stack of fcc rhodium (111) topped by C49-phase ZrSi2 (001), listed from the bottom up, matched at 17:4 surface cells, strained by up to 2.2%, each crystal's close-packed rows turned from the last one's by 11° / LAK + Landauer transport (remark: the same calculation in r2SCAN missed its lab check on sharp joins of pure metals; an idealized interface; may not be converged) / ASR (area-specific resistance) 3.49 fΩ m² / average probability that an electron coming from the lower Rh is reflected 91.1 % / mean electron reflection probability for incidence from the upper ZrSi2 46.1 % / Landauer conductance per unit cross-sectional area 0.1966 ×10¹⁵ S/m²
Au in Fm-3m, interstitial O / PBEsol + defect scattering theory / dρ_0/dc (c → 0) 6.37 μΩ cm per at.%
amorphous SiO2 with 4.1 OH per nm², pyridine adsorbed, 1.45 nm² cell / transition-state theory on r2SCAN+rVV10 (remark: not checked against measurements; one patch of a glass that a learned potential made; the slab has a lower form) / Arrhenius activation energy for molecular desorption (250 °C) 1.09 eV / log10(A_des / s⁻¹) for molecular desorption at 250 °C 16.7 / log10 of the rate coefficient for molecular desorption in s⁻¹ at 150 °C 3.8 / log10 of the rate coefficient for molecular desorption in s⁻¹ at 250 °C 6.3 / log10 of the rate coefficient for molecular desorption in s⁻¹ at 350 °C 7.9 / log10 of the rate coefficient for molecular desorption in s⁻¹ at 450 °C 9.1
InP (F-43m) with O replacing 3.12% of the P atoms (6.1×10²⁰ cm⁻³), periodic array of neutral dopants, at the undoped r2SCAN+rVV10 lattice, no spin-orbit coupling / LAK on r2SCAN geometries (remark: not checked against measurements; its carriers are neither clearly free nor bound) / theoretical center of gravity of the in-gap impurity band relative to the valence-band maximum 1.32 eV / theoretical energy of the in-gap impurity band bottom with respect to the valence band edge 0.79 eV / theoretical E_max(in-gap impurity band) − Ev 1.42 eV / in-gap impurity band filling 52 % / proportion of the impurity-induced gap states residing on oxygen 6 % / total projected weight of the in-gap impurity states on O's neighbors 40 %
gaseous SeHI, name: hydridoiodoselenium / PBE0-D3(BJ)//ωB97X-D3(BJ) (remark: not checked against measurements; probably a little low, as the bonds to iodine come out too short) / VEA 0.89 eV / anion vertical electron detachment energy (VEDE) 2.79 eV
aqueous B(OH)2-NHSiH3 + HF reaction (B–N cleavage, SiBN cluster model), 3 further explicit waters, etchant at 1 mol/L, associative path / ωB97M-V/C-PCM//B3LYP-D4 (remark: this method missed its lab check) / G(product complex) − G(separated reactants) at 25 °C -0.5 kJ mol⁻¹
bare Cu(111), N,N-dimethylaniline adsorbed, 0.88 nm² cell / r2SCAN+rVV10 / shortest distance from the molecule's C to the surface's Cu 2.59 Å / total Bader charge of the adsorbed molecule 0.01 e
substrate-free 1L h-BN with one adsorbed Ru atom / dielectric-dependent range-separated hybrid r2SCAN / most stable charge state for EF at midgap 0.00 e / upper end of the range of stable charges 1 e / lower limit of the stable charge-state range -1 e
alpha-aluminium oxide, Li_{Al} center, charge -2, no free-carrier scattering, 1e20 defects/cm³, averaged over directions / PBEsol (partly with r2SCAN force constants) + T-matrix and Boltzmann transport (remark: the same calculation in r2SCAN missed its lab check on dopants that give free carriers; the defect's scattering is probably a little low) / 200 K lattice thermal conductivity 59.3 W/m·K / 400 K lattice thermal conductivity 23.1 W/m·K / 600 K lattice thermal conductivity 15.0 W/m·K
the reaction HCOOH* → HCO* + OH* on Ir(111) / harmonic transition-state theory on rev-vdW-DF2 (remark: this method missed its lab check on barriers) / log10(k1/s⁻¹), forward step, T = 200 °C 7.9 / log10(k1/s⁻¹), forward step, T = 300 °C 8.6 / log10(k1/s⁻¹), forward step, T = 400 °C 9.0 / log10 of the reverse reaction rate per site in s⁻¹ at unit coverages and 300 °C 10.0 / log10 of the reaction probability per incident gas molecule at 300 °C -1.9
InGaZnO4 quenched into the amorphous state at 3 K ps⁻¹, Ga atom (bonded to 4 O; 2.72 Å from the defect) at interstitial H (charge -1; as H on metal; nearest metals In at 1.8 Å, Ga at 2.7 Å, Zn at 2.9 Å, Ga at 2.9 Å and In at 2.9 Å) / LAK on r2SCAN geometries (remark: such values missed their lab check; a learned potential made the glass; usually not the lowest form at this charge; includes a lasting rearrangement of the glass) / ⁷¹Ga QCC (C_Q) 31.5 MHz
gas-phase reaction e + WOI2 → WOI + I⁺ + 2e / r2SCAN-D4//ωB97X-D3(BJ) (remark: not checked against measurements; includes a large, rough spin-orbit shift) / Eth (thermochemical, 0 K) 13.79 eV
gas-phase reaction NOI⁻ (weakly bound complex) → NI + O⁻ / ωB97M-V//ωB97X-D3(BJ) (remark: not checked against measurements) / 0 K dissociation energy 6.59 eV
OH⁻ attack on SiH3-Br in water leading to Si–Br cleavage, 3 further explicit waters, etchant at 1 mol/L, direct path with no adduct / ωB97M-V/SMD//B3LYP-D4 (remark: this method missed its lab check; rough, as its top isn't a saddle) / gas-phase electronic contribution to the activation free energy at 25 °C -47.7 kJ mol⁻¹ / continuum solvation contribution to the Gibbs energy of activation at 25 °C 31.1 kJ mol⁻¹ / zero-point component ΔE_ZPE of the Gibbs activation energy at 25 °C 5.5 kJ mol⁻¹ / thermal enthalpy term ΔH‡_therm of the Gibbs energy of activation at 25 °C 3.9 kJ mol⁻¹ / entropic barrier −TΔS‡ at 25 °C 37.1 kJ mol⁻¹
Ca/Zr co-substituted wurtzite AlN with cation-site fractions of 12.5% Ca and 12.5% Zr, stress-free, one quasi-random Al36Ca6Zr6N48 cell / r2SCAN+rVV10 / √(C33^D/ρ) 8.78 km s⁻¹
adsorbed AlF3 on Al-terminated RuAl(100) / RPBE//rev-vdW-DF2 (remark: the same calculation in rev-vdW-DF2 missed its lab check) / adsorbate binding energy (negative = attractive) -2.13 eV / formation energy with Al(s), HF(g) and H2(g) as reference states -5.65 eV